First-principles data

| crystal | space group | system | functional | result |
|---|---|---|---|---|
| Cs2PdCdBr6 | I4/mmm | - | PET-MAD-S 1.6 (machine-learned potential) | elastic stiffness coefficient c44 5.50 GPa; ν_VRH 0.258; vL (polycrystal) 2.412 km/s; transverse wave speed cT in a polycrystalline solid 1.378 km/s; θD from elastic constants 141.8 K |
| KSnS2 | R-3m | - | PET-OMAD-S (machine-learned potential) | elastic stiffness coefficient c44 25.41 GPa; ν_VRH 0.319; vL (polycrystal) 4.040 km/s; transverse wave speed cT in a polycrystalline solid 2.083 km/s; θD from elastic constants 238.2 K |
| PtSSe | P63mc | in the unit cell of HfSSe | r2SCAN+rVV10 | elastic stiffness coefficient c44 4.04 GPa |
| Rb2NaBi | P63/mmc | in the unit cell of K2NaBi | BEEF-vdW | elastic stiffness coefficient c44 7.07 GPa; ν_VRH 0.272; vL (polycrystal) 2.614 km/s; transverse wave speed cT in a polycrystalline solid 1.464 km/s; θD from elastic constants 139.2 K |